Computed values

| formula | space group | theory | result |
|---|---|---|---|
| Pt7Pd3 | C2/m, monoclinic | r2SCAN | mean Bader charge (Pd) 0.17 e; mean Bader charge (Pt) -0.07 e |
| ScRbF4 | Cmcm, orthorhombic | r2SCAN | mean Bader charge (Rb) 0.92 e; mean Bader charge (Sc) 2.26 e; mean Bader charge (F) -0.79 e |
| NaCsGe2 | P21/c, monoclinic | r2SCAN | mean Bader charge (Cs) 0.71 e; mean Bader charge (Na) 0.81 e; mean Bader charge (Ge) -0.76 e |
| YMg14Cu | Amm2 | r2SCAN | mean Bader charge (Cu) -3.43 e |
| NbTiB4 | P6/mmm, hexagonal | r2SCAN | mean Bader charge (Ti) 1.52 e; mean Bader charge (Nb) 1.41 e; mean Bader charge (B) -0.73 e |
| MgGe2Se3 | Immm, orthorhombic | r2SCAN | mean Bader charge (Mg) 1.67 e; mean Bader charge (Ge) 0.75 e; mean Bader charge (Se) -1.06 e |
| RuNiCaGe2 | I-4m2, tetragonal | r2SCAN | mean Bader charge (Ca) 1.41 e; mean Bader charge (Ni) -0.21 e; mean Bader charge (Ru) -0.56 e; mean Bader charge (Ge) -0.32 e |
| Hf3Pb2S8 | C2/m, monoclinic | r²SCAN+rVV10 | mean Bader charge (Pb) 1.18 e; mean Bader charge (Hf) 2.25 e; mean Bader charge (S) -1.14 e |
| AlZn5Ag2Mg2 | P4/mbm, tetragonal | r2SCAN | mean Bader charge (Mg) 1.57 e; mean Bader charge (Ag) -1.08 e; mean Bader charge (Zn) -0.32 e; mean Bader charge (Al) 0.59 e |
| Hf5ZrC4 | C2/m | r2SCAN | mean Bader charge (Hf) 1.40 e; mean Bader charge (Zr) 1.92 e; mean Bader charge (C) -2.23 e |
| Pt6Rh5Mn | Immm, orthorhombic | r2SCAN | mean Bader charge (Mn) 1.05 e; mean Bader charge (Rh) 0.15 e; mean Bader charge (Pt) -0.30 e |
| AuSr3Ba | Pm-3m, cubic | r2SCAN | mean Bader charge (Ba) 0.38 e; mean Bader charge (Sr) 0.71 e; mean Bader charge (Au) -2.51 e |
| Bi2La3Se | Immm, orthorhombic | r²SCAN+rVV10 | mean Bader charge (La) 1.55 e; mean Bader charge (Bi) -1.61 e; mean Bader charge (Se) -1.45 e |
| Sc3Pt4Al4 | Immm | r2SCAN | mean Bader charge (Sc) 1.67 e; mean Bader charge (Pt) -3.10 e; mean Bader charge (Al) 1.85 e |
| MnZnAg2O4 | P2/m, monoclinic | r²SCAN+U | mean Bader charge (Ag) 0.54 e; mean Bader charge (Zn) 1.37 e; mean Bader charge (Mn) 2.00 e; mean Bader charge (O) -1.11 e |
| RhSrF5 | P21/c, monoclinic | r2SCAN | mean Bader charge (Sr) 1.76 e; mean Bader charge (Rh) 1.68 e; mean Bader charge (F) -0.69 e |